* bare Si(100), with buckled dimers (p(2×2)), N atom (bonded to 2 C and Ti; one of 2 alike) of intact adsorbed Ti(NMe2)4, coverage 0.85 per nm²: r2SCAN on r2SCAN+rVV10 geometries (remark: partly dissociated, with a bond stretched by over 18%) ground-state Bader charge of N -1.18 e, q_Bader(N) with the core hole (hole charge included) -1.17 e, core-hole-induced increase in the adsorbate's Bader electron count (overestimates CT) 0.42